Computed values

According to r2SCAN, TlSr2YCu2O7 [P4/mmm] has a second-order elastic constant C11 of 249 GPa, a second-order elastic constant C12 of 107 GPa, a second-order elastic constant C13 of 65.4 GPa, a second-order elastic constant C33 of 216 GPa, a second-order elastic constant C44 of 51.5 GPa and a second-order elastic constant C66 of 83.6 GPa. According to r2SCAN, La2Au4ZnGa3 [P-4m2] has a modulus of rigidity (G) of 29.7 GPa, an E of 81.1 GPa, a Poisson's ratio (μ) of 0.37, a volumetric mass density of 10.7 g/cm³, a hydrostatic bulk modulus of 101 GPa and an A_U of 0.71. According to r2SCAN, Ta2Rh9Cu [No. 123] has a dip position in the reflection spectrum of 520 nm and a R_min at the reflectivity dip of 59 %. At the r2SCAN+U level, Ni5Te2O12 [No. 5] shows a net spin moment of 0.00 μB per atom. According to r2SCAN, Ni3Ga [Pm-3m] has a Ni 3d PDOS per atom integrated over occupied states of 8.8, an occupied Ni 3d band center relative to the Fermi level of -1.98 eV, a Ga 4s PDOS per atom integrated over occupied states of 1.3, an occupied Ga 4s band center relative to the Fermi level of -7.45 eV, a Ga 4p PDOS per atom integrated over occupied states of 2.5 and an occupied Ga 4p band center relative to the Fermi level of -4.36 eV. At the r2SCAN+U level, AgFe(SeO3)2 [No. 33] shows a paramagnetic Curie–Weiss temperature of -102 K. According to r2SCAN, NiPtZn [No. 8] has a second-order elastic constant C44 of 104 GPa, a second-order elastic constant C55 of 56.2 GPa, a second-order elastic constant C66 of 98.2 GPa, a second-order elastic constant C15 of 32.0 GPa, a second-order elastic constant C25 of -8.8 GPa and a second-order elastic constant C35 of -20.7 GPa. According to r2SCAN+rVV10, TlAg2CdCl8 [P2/m] has a net spin moment of 0.00 μB per atom. According to r2SCAN, Mg6ZnCoO8 [No. 123] has an avg. spin mag. moment per Co (own + induced) of 2.89 μB. According to r2SCAN, MnCoB2 [Amm2] has a density of states at the Fermi level of 0.40 per eV per atom. At the r2SCAN+rVV10 shifted to the HSE06 gap level, C10H10CuN6O6 [P-1] shows a n (λ = 589 nm, E at 45° to a) of 1.61, a refractive index at 589 nm for light polarized at 41° to b of 1.79 and a refractive index (589 nm, 42° from c) of 1.82. At the r2SCAN level, TiNbRu2 [P4/mmm] shows a density of states at the Fermi level of 0.71 per eV per atom.